Simulation summary

HSE06 gives CaPd4In2 [P42/mnm] (remark: doubtful: it includes the strain energy of another functional's geometry) a formation energy of -0.7 eV/atom.
optB88-vdW gives lead-site antimony (Sb_{Pb}) in HPbOI [Pnma, no. 62] (25% Sb-doped) a calculated gap between filled and empty levels of 0.187 eV.
BEEF-vdW predicts that the Ti2GaN(11-20) surface [R3m, no. 160] (8.9 Å thick layer) (remark: doubtful: it includes the strain energy of another functional's geometry) has a surface energy of 2.1 J/m2.
PBEsol predicts that Hf3Pt2NiAl3 [P-62m] has an elastic constant C33 of 217.1 GPa, an elastic constant C44 of 110.8 GPa, a Poisson's ratio (Hill average) of 0.289, a longitudinal speed of sound in a polycrystal of 4.849 km/s, a transverse speed of sound in a polycrystal of 2.640 km/s and an elastic Debye temperature of 344.1 K.
rMS-RPBEl gives the TaNiCu(11-20) surface [P-6m2, no. 187] (8.3 Å thick layer) (remark: doubtful: it includes the strain energy of another functional's geometry) a surface energy of 2.5 J/m2.
PET-OMAD-S (machine-learned potential) predicts that a neutral S vacancy (site 6 of 7) in Nb2Mo2S7Se [Pm] (24-atom cell, from the pure elements) (remark: doubtful: it includes the strain energy of another functional's geometry) has a formation energy of 3.3 eV.
r2SCAN+SOC gives ordered In0.5Ga0.5As [P-4m2, no. 115] a calculated widest gap near the Fermi level of 0.237 eV and a calculated gap between filled and empty levels of 0.237 eV. As measured, In0.5Ga0.5As (alloy) has a band gap of 0.8 eV (polycrystal, 100 K, direct, n = 5e16 to 2.5e18 cm-3, photoconductivity).
optB88-vdW predicts that Ta substituting for Pd in kotulskite (PdTe) [P63/mmc] (1 in 16) (remark: doubtful: it includes the strain energy of another functional's geometry) has a substitution energy of 0.8 eV.
SevenNet-0 (machine-learned potential) gives Gd3Ag3Si2Ge [P-62m, no. 189] a shear modulus (Hill average) of 30.89 GPa, a Young's modulus (Hill average) of 82.27 GPa, an elastic constant C11 of 113.5 GPa, an elastic constant C12 of 56.58 GPa, an elastic constant C13 of 67.22 GPa and an elastic constant C33 of 127.7 GPa.
r2SCAN+SOC gives selenium-site sulfur (S_{Se}) in FrAu3Se2 [P-3m1, no. 164] (1 in every 12 substituted) (remark: doubtful: it includes the strain energy of another functional's geometry) a substitution energy of -0.1 eV.
r2SCAN predicts that germanium-site lead (Pb_{Ge}) (next to 2 Ge, 4 Mo and 5 Ti) in Ti4Mo2Ge5 [C2/c, no. 15] (1 in every 20 substituted) has a lattice constant a of 9.496 Å, a lattice constant b of 16.92 Å, a lattice constant c of 5.205 Å, a mean distance from the doped site to its 11 nearest neighbours of 2.900 Å and a change in volume per atom of 1.584 %.
PBEsol predicts that Li2RaGeTeSe3 [Cm, no. 8] has a calculated band gap of 0.9 eV.